formula & case & method & remark & solution energy (taking up bixbyite Sc2O3 and giving off monoclinic ZrO2) [eV per Sc] & change on doping in the vacuum-level step (face near the dopants minus far face) [eV] \\
\hline
Pca2_1 ZrO2 (100) slab in vacuum (6 cation layers) & polarization axis c, 1×2 in-plane supercell, no surface passivation, 2 Zr replaced by Sc plus 1 O vacancy per 51 Å², substitution one cation layer below the outermost & r2SCAN+rVV10 & not checked against measurements; includes a move of the O vacancy to the surface & 0.448 & 0.09 \\